{"compound": "SiH2(NMe2)2 adsorbed on amorphous HfO2 with 6.7 OH per nm²", "system": "undissociated, 0.84 molecules/nm²", "method": "r2SCAN+rVV10", "remark": "not checked against measurements; one small patch, and a learned potential made the glass", "adsorbate binding energy E_b (more negative = stronger binding) [eV]": -1.14}
{"compound": "reaction of the F⁻ anion with the silicon nitride model compound Si(OH)3-NHSiH3 to break the Si–N bond under aqueous conditions", "system": "3 additional explicit water molecules, 1 M etchant, associative mechanism", "method": "LC-ωPBE-D3(BJ)/SMD//B3LYP-D4", "remark": "this method missed its lab check", "free energy of the Si–N bond-breaking transition state TS4 relative to the isolated reactants at 25 °C [kJ mol⁻¹]": 57.3, "ΔG of the product complex vs. separated reactants (25 °C) [kJ mol⁻¹]": 6.1}
{"compound": "a-InGaZnO4 obtained at a quenching rate of 270 K ps⁻¹", "system": "In atom (bonded to 5 O; 2.57 Å from the defect) at interstitial H (charge -1; as H on metal; nearest metals In at 1.8 Å, In at 1.9 Å, In at 2.6 Å, Zn at 3.2 Å and In at 3.6 Å)", "method": "r2SCAN meta-GGA", "remark": "not checked against measurements; a learned potential made the glass; usually not the lowest form at this charge; without the cell's charged background, about 0.2 eV higher per unit of positive charge; with the core hole its sign may differ", "In 1s XPS binding energy shift (initial-state approximation) referenced to the mean of all In sites in the defect-free film [eV]": 0.03, "initial-state In 1s core-level binding energy shift relative to the same atom in the defect-free structure [eV]": 0.23}
{"compound": "gaseous FeCpEt(CO)⁺", "system": "doublet, cation of: carbonyl(cyclopentadienyl)(ethyl)iron", "method": "ωB97X-D3(BJ)", "spin population (Hirshfeld) of the ethyl fragment": -0.05, "Hirshfeld spin on the bound CO": 0.01}
{"compound": "bare Mo(110) surface", "system": "reaction Mo(PhEt)2 → Mo(PhEt)* + PhEt* (Mo(PhEt)2 = bis(ethylbenzene)molybdenum) at a full inhibitor layer of butanal (bound by butanal → C4H7O* + ½ H2; 5.9 per nm²), less one molecule per cell,, 10 Pa gas pressure, 1.54 nm² cell", "method": "transition-state theory on rev-vdW-DF2//r2SCAN+rVV10", "remark": "not checked against measurements; a structure isn't fully relaxed; from a constrained structure, not a true saddle; the final products' energy is unknown; the inhibitors move aside, over an unknown barrier; with estimated vibrations", "log10 of net reaction events per site per second at 150 °C, disregarding competing reactions": -91.0, "log10 of net reaction events per site per second at 250 °C, disregarding competing reactions": -73.8, "log10 of net reaction events per site per second at 350 °C, disregarding competing reactions": -62.1}
{"compound": "reaction Ru(CH3)Cp(CO)* → Ru(CH3)(Cp)* + CO* on Ru(0001)", "method": "harmonic transition-state theory on RPBE//rev-vdW-DF2", "200 °C forward rate constant, log10(k/s⁻¹)": 13.0, "300 °C forward rate constant, log10(k/s⁻¹)": 13.1, "400 °C forward rate constant, log10(k/s⁻¹)": 13.1, "log10 of the reverse rate coefficient in s⁻¹ per surface site at 300 °C, for unit coverages of the reacting species": 9.1}
{"compound": "4H-SiC", "space_group": "P63mc", "system": "point defect Ti_i, spin magnetic moments of 1 and 2 μB in charge states +3 and +2, respectively", "method": "r2SCAN meta-GGA", "remark": "such energies were too low in their lab check", "vertical photoluminescence energy for electron capture at charge +3 [eV]": 1.84, "Franck-Condon photoionization energy for electron release from charge +2 [eV]": 2.56, "vertical photoluminescence energy for hole capture at charge +2 [eV]": 0.05, "vertical photoionisation energy for hole release from charge state +3 [eV]": 0.77}
{"compound": "complexation equilibrium [Zn(H2O)6]²⁺ + CH3S⁻ ⇌ [Zn(CH3S)(H2O)4]⁺ + 2 H2O in water", "system": "ligand, in any protonation state: methanethiolate", "method": "DLPNO-CCSD(T)/CBS//B3LYP-D4 plus ωB97M-V/SMD solvation with no outer waters", "remark": "the same calculation in ωB97M-V/SMD missed its lab check; the method's mean absolute error on like measurements is 9.5 log units", "common logarithm of the equilibrium binding constant at 25 °C": 17.5}
{"compound": "bare W(110) surface", "system": "HfCl4 adsorbed on a full inhibitor layer of butanoic acid (bound by nPrCOOH → C4H7O* + O* + ½ H2; 4.0 per nm²), less one molecule per cell,, supercell area of 1.48 nm²", "method": "transition-state theory on rev-vdW-DF2//r2SCAN+rVV10", "remark": "not checked against measurements; with estimated vibrations", "Arrhenius activation energy E_a,des for desorption of the intact molecule, T = 250 °C [eV]": 1.65, "log10 k_des (k_des in s⁻¹) for desorption of the intact molecule at 150 °C": -1.4, "log10 k_des (k_des in s⁻¹) for desorption of the intact molecule at 250 °C": 2.4, "log10 k_des (k_des in s⁻¹) for desorption of the intact molecule at 350 °C": 4.9}
{"compound": "gas-phase dissociation GaMe(NHMe)⁺ → Ga(NHMe) + CH3⁺", "method": "ωB97M-V//ωB97X-D3(BJ)", "remark": "not checked against measurements", "reaction energy for dissociation at 0 K [eV]": 4.69}
{"compound": "near-interface N dangling bond back-bonded to two Si for Si3N4 on Si(001)", "system": "0.1 Å into the Si from interface 2, total charge 0, reaction: N-H → bare N + H in a nearby bond", "method": "r2SCAN meta-GGA", "remark": "one path at one site in one model; only H's modes are counted; not checked against measurements", "ZPE correction to E_a,fwd with ordinary hydrogen (protium) [eV]": -0.162, "zero-point vibrational energy (ZPVE) correction to the forward barrier height, deuterium case [eV]": -0.115, "ΔE_ZPE,rev (H) [eV]": -0.039, "ΔE_ZPE,rev (D) [eV]": -0.027, "ZPE correction to the reaction energy (H) [eV]": -0.124, "zero-point energy contribution to ΔE of reaction, with deuterium [eV]": -0.087}
{"compound": "a free-standing (011) film of 3 cation layers cut from polar orthorhombic (Pca21) ZrO2", "system": "polar axis c, bare, faces named by its polarization as cut", "method": "r2SCAN on r2SCAN+rVV10 geometries", "remark": "not checked against measurements", "bulk energy of the parent phase with respect to monoclinic P21/c bulk [meV per cation]": 50.0}
{"compound": "the gas-phase dissociative ionization e⁻ + SiMe(OH)2 → SiMe(OH)⁺ + OH + 2 e⁻", "method": "CCSD(T)//ωB97X-D3(BJ)", "remark": "not checked against measurements", "thermochemical threshold E_th(0 K) [eV]": 12.14}
{"compound": "hydrogen-covered silicon (001) 2×1 surface", "system": "reaction SnH4(g) + H* → SnH3* + H2(g) (exchange with a surface group; the two bonds swap partners) at a surface Ge atom next to Si, surface supercell of 2.36 nm²", "method": "r2SCAN+rVV10", "ΔZPE‡ (transition state minus adsorbed state) [eV]": -0.01, "zero-point vibrational energy (ZPVE) correction to the TS energy, relative to the separated reactants [eV]": 0.03, "zero-point vibrational contribution to ΔE_ads in the pre-reaction state [eV]": 0.03, "ZPE(separated products) − ZPE(separated reactants) [eV]": -0.08}
{"compound": "reaction Rh(CH2CHCH2)3(g) + 9/2 N2H4(g) → Rh(s) + 6 HCN(g) + 15/2 H2(g) + 3/2 N2(g) + 3 CH4(g)", "method": "rev-vdW-DF2", "remark": "this method missed its lab check, putting depositions too far uphill", "ΔE_elec of reaction [eV]": 2.82, "ΔG at 200 °C with each gas at 1 bar [eV]": -7.72, "ΔG at 300 °C with each gas at 1 bar [eV]": -9.44, "ΔG at 400 °C with each gas at 1 bar [eV]": -11.17}
{"compound": "2H-WS2 (P63/mmc) substitutionally doped with bromine to 3.7×10²⁰ cm⁻³ (1% of the sulfur sites)", "system": "non-SOC calculation, bulk layered phase, ordered array of charge-neutral dopants, undoped lattice constants from r2SCAN+rVV10", "method": "LAK on r2SCAN+rVV10 geometries", "remark": "not checked against measurements; its carriers are neither clearly free nor bound", "theoretical mean energy of the majority-spin in-gap impurity band above the valence band maximum [eV]": 1.15, "theoretical minimum energy E_min of the impurity-derived majority-spin gap states (vs. VBM) [eV]": 1.07, "theoretical top of the majority-spin in-gap impurity band relative to the VBM [eV]": 1.19, "electron filling of the in-gap majority-spin dopant band [%]": 48, "proportion of the impurity-induced majority-spin gap states residing on bromine [%]": 7, "combined contribution of the sites adjacent to the Br dopant to the spin-majority defect band in the gap [%]": 49}
{"compound": "the reaction chain-C6* → CCCCC* + C* on Si-terminated CoSi2(111)", "system": "chain-C6: a chain of bare carbon atoms", "method": "harmonic transition-state theory on r2SCAN+rVV10//rev-vdW-DF2", "remark": "the same calculation in rev-vdW-DF2 missed its lab check on barriers; the surface itself rearranges; a lower minimum than the products' lies just after the saddle", "log10 of the reverse rate coefficient in s⁻¹ per surface site at 300 °C, for unit coverages of the reacting species": 10.1}
{"compound": "gas-phase reaction ZrCp2H2 → ZrCp2H + H", "method": "ωB97M-V//PBE0-D3(BJ)", "remark": "not checked against measurements", "enthalpy of bond dissociation at 298 K [kJ mol⁻¹]": 288.2, "ΔG (298 K, 1 bar) [kJ mol⁻¹]": 250, "ΔG (500 K, 1 bar) [kJ mol⁻¹]": 223, "ΔG (700 K, 1 bar) [kJ mol⁻¹]": 196}
{"compound": "an isolated pair of neutral Li and Ar atoms", "system": "lowest electronic state found", "method": "scalar-relativistic r2SCAN", "highest occupied molecular orbital (HOMO) energy at r = 0.05 Å [eV]": -2.27, "highest occupied molecular orbital (HOMO) energy at r = 0.07 Å [eV]": -2.40, "highest occupied molecular orbital (HOMO) energy at r = 0.1 Å [eV]": -2.47, "highest occupied molecular orbital (HOMO) energy at r = 0.125 Å [eV]": -2.62, "highest occupied molecular orbital (HOMO) energy at r = 0.15 Å [eV]": -2.89, "highest occupied molecular orbital (HOMO) energy at r = 0.2 Å [eV]": -2.71}
{"compound": "α-quartz SiO2(0001) with 9.7 geminal silanols per nm²", "system": "etch step (*O)2SiF2 + PF3(g) → (*O)SiF3 + *OPF2 (PF3 breaking the Si-O back bond), 1.44 nm² cell", "method": "transition-state theory on HSE06-D3(BJ)//r2SCAN+rVV10 with a ωB97M-V cluster correction", "remark": "r2SCAN+rVV10 missed its lab check on barriers", "log10 of the elementary-step rate per free surface site in s⁻¹ from the gas at p = 1 Torr and T = 25 °C": -51.0, "log10 of the elementary-step rate per free surface site in s⁻¹ from the gas at p = 1 Torr and T = 250 °C": -28.9, "log10 of the elementary-step rate per free surface site in s⁻¹ from the gas at p = 1 Torr and T = 600 °C": -17.0, "log10(k/s⁻¹) for barrier crossing from the adsorbed state at 25 °C": -43.6, "log10(k/s⁻¹) for barrier crossing from the adsorbed state at 250 °C": -20.3}
{"compound": "the gas-phase dissociative ionization e⁻ + BMe(NMe2) → BMe⁺ + NMe2 + 2 e⁻", "method": "CCSD(T)//ωB97X-D3(BJ)", "remark": "not checked against measurements", "thermochemical threshold E_th(0 K) [eV]": 12.92}
{"compound": "H2O adsorbed on a free monolayer of WSe2", "system": "coverage 0.66 per nm², intact", "method": "r2SCAN+rVV10", "surface distortion energy [eV]": 0.00, "molecular deformation energy on adsorption [eV]": 0.00, "interaction energy of the strained adsorbate and surface in the distortion/interaction analysis [eV]": -0.14, "E_ads,nl (nonlocal dispersion part of the adsorption energy) [eV]": -0.08, "change in zero-point energy upon adsorption [eV]": 0.02, "harmonic wavenumber of the highest-frequency adsorbate mode [cm⁻¹]": 3875}
{"compound": "the gas-phase reaction Al(CH3)BrCl → AlBr + CH3Cl", "method": "CCSD(T)//PBE0-D3(BJ)", "remark": "the same calculation in ωB97M-V missed its lab check on main-group barriers", "enthalpy of activation at 298 K for a single step [kJ mol⁻¹]": 431.3}
{"compound": "atomic N adsorbed on hydroxylated bixbyite Y2O3(111), with 3.1 bridging OH per nm²", "system": "surface concentration 0.52E14 cm-2", "method": "HSE06-D3//r2SCAN+rVV10", "remark": "not checked against measurements; a bond of the surface opens", "adsorbate binding energy E_b (more negative = stronger binding) [eV]": -2.06, "adsorption energy with respect to 1/2 N2(g) [eV]": 2.85}
{"compound": "aqueous cleavage of the Si-O bond of Si(CH(CH3)2)(OH)2-OSiH3 (a cluster model of a low-k film or a silane's monolayer) by HF with H3O⁺", "system": "3 further explicit waters, etchant at 1 mol/L, its parts already together, a second alternative to the lowest path found, associative path", "method": "ωB97M-V/SMD//B3LYP-D4", "remark": "this method missed its lab check; a structure keeps a stray imaginary mode", "Gibbs free energy of activation ΔG‡ at 25 °C for the greatest climb from the reactants or any previously reached minimum [kJ mol⁻¹]": 71.7}
{"compound": "grain-boundary P in fcc Cu (Σ17 symmetric tilt, (410) plane, [001] axis)", "system": "on the Cu site under the strongest compression, 1 solute/0.79 nm²", "method": "r2SCAN meta-GGA", "remark": "this method missed its lab check", "E_seg relative to a substitutional site in bulk Cu (negative if bound) [eV]": -0.72}
{"compound": "amorphous indium zinc oxide with an atomic In:Zn ratio of 2:1", "system": "In atom (with a share of the trapped electrons; neighbours O at 2.20, 2.21, 2.26 and 2.32 Å; nearest metal In at 3.08 Å; 5.86 Å from the defect) at interstitial H (charge -1; as a hydroxyl; nearest metals Zn at 2.6 Å, In at 2.7 Å, In at 2.8 Å, Zn at 2.9 Å and In at 3.1 Å)", "method": "LAK ΔSCF on r2SCAN geometries", "remark": "not checked against measurements; a learned potential made the glass; it may ionize in a larger cell; metals trap two of the electrons, and in HSE06 such forms are almost never as stable as charge +1; without the cell's charged background, about 0.2 eV higher per unit of positive charge", "indium 3d core-level binding energy minus its mean value in the film without defects [eV]": -0.25}
{"compound": "CuAl", "space_group": "C2/m", "system": "randomly placed Cu vacancies, c = 12.0/100 per lattice site, or 24% relative to Cu sites only", "method": "r2SCAN on PBEsol geometries", "approximate Al share of the projected DOS at the Fermi level [%]": 34, "approximate Cu share of the projected DOS at the Fermi level [%]": 66}
{"compound": "wurtzite AlN", "space_group": "P63mc", "system": "As on Al's site, neutral, averaged over directions", "method": "PBEsol (partly with r2SCAN force constants) + T-matrix and Boltzmann transport", "remark": "the same calculation in r2SCAN missed its lab check", "phonon thermal conductivity at 300 K and a defect density of 1 × 10¹⁷ cm⁻³ [W m⁻¹ K⁻¹]": 311, "κ_ph (T = 300 K, n_def = 1 × 10¹⁸ cm⁻³) [W m⁻¹ K⁻¹]": 296, "phonon thermal conductivity at 300 K and a defect density of 1 × 10¹⁹ cm⁻³ [W m⁻¹ K⁻¹]": 230, "phonon thermal conductivity at 300 K and a defect density of 1 × 10²⁰ cm⁻³ [W m⁻¹ K⁻¹]": 106, "κ_ph (T = 300 K, n_def = 1 × 10²¹ cm⁻³) [W m⁻¹ K⁻¹]": 31.8}
{"compound": "Al5Mo", "space_group": "R-3c", "method": "RPBE + Boltzmann transport", "remark": "the same calculation in r2SCAN missed its lab check", "electron mean free path in the a direction at 295 K, as the ρλ product over the electron-phonon resistivity [nm]": 10.4, "electron mean free path in the c direction at 295 K, as the ρλ product over the electron-phonon resistivity [nm]": 9.15, "current-weighted electron mean free path along the a axis at 295 K [nm]": 11.3, "λ_e along c (current-weighted, T = 295 K) [nm]": 10.7}
{"compound": "amorphous gallium zinc oxide with an atomic Ga:Zn ratio of 1:5", "system": "H atom (neighbours Zn at 1.73 Å (which has 4 O), Zn at 1.79 Å (4 O); nearest O at 2.27 and 2.48 Å) with the most spin in its sphere at interstitial H (charge 0; as H on metal; nearest metals Zn at 1.7 Å, Zn at 1.8 Å, Zn at 2.4 Å, Zn at 2.7 Å and Zn at 3.4 Å)", "method": "LAK on r2SCAN geometries", "remark": "a learned potential made the glass; the structure isn't a minimum in HSE06; this form is never the stable one in HSE06", "site-projected s spin magnetisation (PAW sphere) [electrons]": 0.156}
{"compound": "the gas-phase ion-pair formation e⁻ + SnMe2(OMe)2 → SnMe2(OMe)⁺ + OCH3⁻ + e⁻", "method": "r2SCAN-D4//ωB97X-D3(BJ)", "remark": "not checked against measurements", "thermochemical threshold E_th(0 K) [eV]": 8.38}